- the reaction HI* + Cl* → HCl* + I* on Rh(111) precovered with 6.0 Cl per nm², 1.01 nm² cell: RPBE//rev-vdW-DF2 (remark: the barrier may be too low, as DFT didn't follow the whole path; DFT didn't follow the whole path) ΔE‡ from the separately adsorbed reactants 0.75 eV, activation barrier for the back reaction starting from separately adsorbed products 1.39 eV
- reaction Mo(CH2CHCH2)Cp(CO)2* + H* → Mo(CH2CHCH2)(CO)2* + CpH* on Mo(110) precovered with 11.4 H per nm², slab area 1.75 × 10⁻¹⁴ cm² per cell: r²SCAN+rVV10//rev-vdW-DF2 (remark: the same calculation in rev-vdW-DF2 missed its lab check on clean surfaces' barriers; an adsorbed state may be short-lived; the barrier may be too high, as the path starts above the reactants' lowest state; only an estimate, as no saddle converged) ΔE‡ from the separately adsorbed reactants 3.26 eV